Simulation summary

Crystal & Symmetry & Method & Remark & Formation energy referenced to the P6/mmm phases of CaLa2Ag6 and CaLa2Au6 [meV atom⁻¹] \\
\hline
CaLa2AgAu5 & Amm2 & vdW-DF2 & doubtful: it includes the strain energy of another functional's geometry & -14.24 \\